Calculated properties

formula & space group & theory & N(E) within ~0.2 eV of EF [states/eV per atom] & average vF [10⁵ m/s] & electron spin polarization in an energy window around EF [%] & largest on-site spin moment [μ_B] \\
\hline
CoPd2Mn & Cm & revPBE & 0.744 & 3.274 & -62.30 & 3.872 \\